## a-InZnO (In:Zn = 1:5), Zn atom (bonded to 4 O; 3.31 Å from the defect) at an O vacancy (charge +2; the missing O was bonded to 2 In and 2 Zn; nearest metals Zn at 2.0 Å, In at 2.4 Å, Zn at 2.6 Å, In at 2.9 Å and Zn at 3.3 Å)
LAK on r2SCAN geometries results
remark: such values missed their lab check; a learned potential made the glass
⁶⁷Zn quadrupole coupling C_Q (eQV_zz/h): 18.7 MHz